DFT results

The C_Al-derived rearranged defect in CaAl4 in I4/mmm, #139 (started at the Al 4d position) was studied in r2SCAN (remark: not checked against measurements; a host atom left its site as it relaxed; may depend on the cell's size), where its E_f − E_f,min for C sites, Al-rich limit bounded by zero native defect formation energy equals 0.81 eV, its E_f − E_f,min for C sites, Ca-rich limit bounded by zero native defect formation energy equals 0.35 eV and its formation energy relative to the most stable C site, at the midpoint of the chemical potential range equals 0.46 eV.